When a surface Co atom (bonded to H and 9 Co, and to C of the adsorbate; level with the adsorbate-free surface's top heavy atom; one of 2 alike) beside intact adsorbed MgCp2 on clean Co(0001) (θ = 1.19 nm⁻²) is calculated with r2SCAN on r2SCAN+rVV10 geometries (remark: partly dissociated, with a bond stretched by over 18%; at best metastable, as a reacted form is lower), the initial-state Bader charge of Co (no core hole) is 0.03 e, the Bader charge on core-ionised Co, counting the hole's positive charge is -0.06 e, the ground-state local spin moment of Co is 1.77 Bohr magnetons and the local spin moment of Co in the presence of the core hole is 0.49 Bohr magnetons.